r2SCAN + Landauer transport run on the bcc W(110) / 7 atomic planes of hcp Ti(0001) / bcc W(110) junction, listed from the bottom up, matched at 15:14:15 surface cells, strained by up to 1.3%, close-packed rows parallel (remark: this method missed its lab check on sharp joins of pure metals; an idealized interface) finished: specific resistance (resistance × area) = 4.70 fΩ m², average electron reflection coefficient = 79.2 %, area-normalized Landauer conductance = 0.1685 ×10¹⁵ S/m²
LAK on r2SCAN geometries run on a-InGaZnO (In:Ga:Zn = 1:1:2), O atom (bonded to 1 In, 1 Ga and 2 Zn; 3.45 Å from the defect) at interstitial H (charge -1; as a hydroxyl; nearest metals Zn at 2.4 Å, Zn at 2.5 Å, In at 2.7 Å, Zn at 2.8 Å and Zn at 3.3 Å) (remark: such values missed their lab check; a learned potential made the glass; metals trap two of the electrons, and in HSE06 such forms are almost never as stable as charge +1; includes a lasting rearrangement of the glass) finished: C_Q (e²qQ/h) of ¹⁷O = 2.68 MHz
harmonic transition-state theory on optB88-vdW//rev-vdW-DF2 run on reaction MoCp2Cl2* + O* → Mo(cyclo[CCHCHCHCH])CpCl2* + OH* on Mo(110) (remark: the same calculation in rev-vdW-DF2 missed its lab check on barriers; the path may rise further; the barrier may be far too high, as the path may not begin at the reactant's lowest pose; only an estimate, as no saddle converged; further bonds break past the saddle) finished: log10(k_f/s⁻¹) at 200 °C, per site at unit coverages = 4.3, log10(k_f/s⁻¹) at 300 °C, per site at unit coverages = 5.7, log10(k_f/s⁻¹) at 400 °C, per site at unit coverages = 6.7, base-10 logarithm of the per-site reverse rate constant in s⁻¹ at 300 °C and unit coverages = -16.6
r2SCAN meta-GGA run on InGaZnO₄ quenched into the amorphous state at 270 K ps⁻¹, In atom (neighbours O at 2.03, 2.11, 2.14, 2.20 and 2.22 Å; nearest metal In at 3.19 Å; 4.32 Å from the defect) at an O vacancy holding one H (charge 0; as H on metal; the missing O was bonded to 1 In, 1 Ga and 1 Zn; nearest metals Zn at 1.7 Å, In at 2.1 Å, Ga at 2.5 Å, Zn at 3.2 Å and Zn at 3.5 Å) (remark: a learned potential made the glass; this form is never the stable one in HSE06) finished: spin-up minus spin-down s-electron count in the atomic PAW sphere = 0.002 electrons, p-orbital spin population in the atom's PAW sphere = 0.001 electrons, d spin density integrated over the atom's PAW sphere = 0.001 electrons
transition-state theory on r2SCAN+rVV10 (no better than guessing on published processes) run on Cu2O(100) with 5.6 bridging OH per nm² (a model of copper's native oxide) versus amorphous SiO2 with 4.1 OH per nm², initial uptake of MoCl5 with no inhibitor, precursor at 10 Pa (remark: this method missed its lab check on sticking probabilities; first steps on ideal surfaces, not a film's selectivity; one patch of a glass that a learned potential made; the slab has a lower form; this approach missed its lab check on selectivity; uptake on SiO2 may be too low; uptake on oxidised Cu may be too high) finished: log₁₀ of the uptake selectivity ratio, oxidized Cu over SiO₂, at 250 °C = 1.0, log₁₀ of the uptake selectivity ratio, oxidized Cu over SiO₂, at 400 °C = 1.8, log₁₀ of the uptake selectivity ratio, oxidized Cu over SiO₂, at 550 °C = 2.2
LAK + defect scattering theory run on Pt₂Al₃ [P3̄m1], interstitial Pt (Ptᵢ) (remark: not checked against measurements; spin-orbit coupling would change it) finished: average residual resistivity per at.% over crystal directions, dilute limit = 18.0 μΩ cm per at.%
ωB97X-D3(BJ) run on gaseous PMe2(NHMe), name: dimethyl(methylamino)phosphine finished: net atomic charge of phosphorus in the Hirshfeld scheme = 0.13 e, sum of Hirshfeld atomic charges within each CH3 ligand = -0.04 e, Hirshfeld charge on the methylamido ligand = -0.05 e
one-shot HSE06 on r2SCAN+rVV10 orbitals and geometries run on a free-standing (010) film of 5 cation layers cut from antipolar orthorhombic (Pbca) HfO2, indexed on a 10.0 × 5.2 × 5.0 Å cell, bare (remark: this method missed its lab check; the k-mesh can miss a band edge) finished: mean bulk-based ionization potential (IP) of the top and bottom surfaces = 10.05 eV
harmonic transition-state theory on rev-vdW-DF2 run on CH₃C(C)C(CH₂)CH₃* + O* → CH₃C(C)C(CH)CH₃* + OH* step on the (0001) surface of Ru (remark: this method missed its lab check on barriers) finished: log10(k_f/s⁻¹) at 200 °C, per site at unit coverages = -0.5, log10(k_f/s⁻¹) at 300 °C, per site at unit coverages = 2.0, log10(k_f/s⁻¹) at 400 °C, per site at unit coverages = 3.7, base-10 logarithm of the per-site reverse rate constant in s⁻¹ at 300 °C and unit coverages = 2.5
ωB97M-V//ωB97X-D3(BJ) run on gaseous SiOF2, name: difluorooxosilicon finished: weight of O-centered 2p orbitals in the vertical-ionization hole orbital = 87 %, weight of Si-centered 3p orbitals in the vertical-ionization hole orbital = 6 %, rms radius of the orbital vacated by ionization without geometry relaxation = 1.0 Å
RPBE//r2SCAN+rVV10 run on (100) LiF, reaction Li* + F* + Sn(acac)2(g) → Li(acac)* + SnF(acac)(g) at a top Li atom (originally bonded to 5 F), cell area 1.18 nm² (remark: not checked against measurements) finished: reaction energy of the ligand uptake step = 0.82 eV
DD-RSH-CAM run on 4H-silicon carbide, Ta incorporated on the Si sublattice (TaSi), substitutional site 2a, coordination number 4 with C ligands, mean bond length at the site 1.88 Å (remark: a lower state may be missing) finished: E_ZPL (hole capture, initial charge 0) = 2.62 eV, structural relaxation energy after a defect of charge 0 captures a hole = 0.39 eV, mean phonon energy E_ph for capture of a hole by the 0 charge state = 83 meV, lower limit on the Huang–Rhys factor for hole capture by a center of charge 0 = 4.7, ΔE_b (classical, nonradiative hole capture, q = 0) = 3.21 eV, photoluminescence peak energy for radiative recombination of a valence-band hole with the defect in charge state 0 = 2.24 eV
B2GP-PLYP-D3(BJ)//ωB97X-D3(BJ) run on the gas-phase dissociative ionization e⁻ + NHtBu → tBu + NH⁺ + 2 e⁻, parent molecule: tert-butylaminyl radical (remark: not checked against measurements; a ground state's spin is unsure) finished: thermochemical threshold at 0 K = 16.72 eV
GGA-PBEsol run on H at the Ir(111)/β-Si₃N₄(0001) coincidence interface, 1 solute per 1.60 nm², 25:3 surface unit cell match, twist angle 30°, Si₃N₄ strain 3.2% and 3.2% (remark: not checked against measurements; an idealized interface, with no sites tried inside the Si3N4) finished: segregation energy at the most stable site, relative to an interstitial site in bulk Ir (negative = favorable segregation) = -1.32 eV
r2SCAN+rVV10 run on fluorinated alpha-Al₂O₃(0001), 15.3 F/nm², reaction Al* + F* + SiBr4(g) → AlBr* + SiFBr3(g) at a top Al atom (originally bonded to 3 O and 3 F), cell area 1.37 nm² (remark: not checked against measurements) finished: reaction energy of the ligand uptake step = 0.89 eV
PBEsol + harmonic transition-state theory on rescaled r2SCAN geometries and vibrations run on niobium trialuminide (NbAl₃) [I4/mmm], diffusion of interstitial O, direction of minimum diffusion coefficient: [001] (remark: not checked against measurements) finished: base-10 logarithm of the diffusivity D (m²/s) at 100 °C = -22.8, base-10 logarithm of the diffusivity D (m²/s) at 400 °C = -15.3, base-10 logarithm of the diffusivity D (m²/s) at 800 °C = -11.8, diffusion activation energy Q (from the slope of the Arrhenius plot at 400 °C) = 1.24 eV, log10 D_0 (D_0 in m²/s, T = 400 °C) = -6.0
r2SCAN meta-GGA run on iridium (Ir) [Fm3̄m], C-C pair (interstitial C), supercell: 108 sites, separation: 4.71 Å, shared host neighbors: none, Ir neighbors of each C: 6 (remark: not checked against measurements; may not be converged with the k-mesh) finished: E_bind (> 0 attractive, < 0 repulsive) = -0.038 eV
r2SCAN+rVV10 run on Pca2₁ ZrO₂ with 3.12% Sr on cation sites, compensated by vacancies on 1.56% of O sites, Zr₃₁SrO₆₃ SQS supercell, one configuration, matched to the polar phase's (001) plane at +2% biaxial strain, own lowest-energy orientation finished: average Bader charge of Sr = 1.60 e, average Bader charge of Zr = 2.69 e, average Bader charge of O = -1.35 e
DFT-LDA run on wurtzite GaN alloyed with Li and P at 8.33% and 8.33% of the cation sites, respectively, 0 GPa, Ga₄₀Li₄P₄N₄₈ quasirandom supercell, single configuration (remark: not checked against measurements) finished: lattice parameter a = 3.134 Å, c = 5.116 Å
B2GP-PLYP-D3(BJ)//ωB97X-D3(BJ) run on reaction ZnCl(NC₄H₈)(g) + e⁻ → ZnCl⁺(g) + NC₄H₈(g) + 2e⁻, ligand: pyrrolidino (remark: not checked against measurements) finished: thermochemical threshold at 0 K = 11.76 eV
r2SCAN+rVV10 run on wurtzite GaN alloyed with Zn and Ta at 33.3% and 16.7% of the cation sites, respectively, 0 GPa, Ga₂₄Zn₁₆Ta₈N₄₈ quasirandom supercell, single configuration (remark: this method missed its lab check) finished: basal-plane high-frequency permittivity ε_∞,11, 3 ∥ c = 6.27, high-frequency dielectric constant parallel to the c axis = 6.61
r2SCAN+rVV10 run on α-AlF₃(011̄2) at the hexacoordinated surface site, ligand transfer F* + BCl3 → Cl* + BFCl2, which hands Cl to a top Al atom (originally bonded to 6 F; already with 1 Cl in place of as many F), cell area 1.92 nm² (remark: not checked against measurements; the ligand ends on another atom) finished: reaction energy ΔE = E(separated products) − E(separated reactants) = -0.26 eV
HSE06 ΔSCF on r2SCAN+rVV10 geometries run on hydroxylated m-ZrO₂(001) at a bridging OH coverage of 7.5 nm⁻², Cl atom (in Cl3Hf; bonded to Hf; one of 2 alike) of the adsorbed product of the step O-H* + HfCl4 → O-HfCl3* + HCl, adsorbate coverage of 0.93 per nm² (remark: not checked against measurements; the product may have lower forms) finished: Cl 2p3/2 binding energy minus that of Cl bonded to Hf in gaseous HfCl₄ = -2.90 eV
B2GP-PLYP-D3(BJ)//ωB97X-D3(BJ) run on gas-phase dissociative electron attachment e⁻ + BMe2(StBu) → BMe2⁻ + StBu (remark: not checked against measurements) finished: thermochemical threshold at 0 K = 4.49 eV